Computed values

Formula, Space group, Method, Remark, mh* (harmonic average over directions) [m₀]
tetragonal InNa2BO4, I-4, r2SCAN, doubtful, 3.049